{"compound": "CsRb2KH4", "space_group": "P4/mmm", "method": "r2SCAN+D3(BJ)", "remark": "doubtful: the cell and its end members may not have kept one structure", "mixing enthalpy with respect to Pm-3m Rb3KH4 and Pm-3m Cs3KH4 [meV/atom]": 9.345}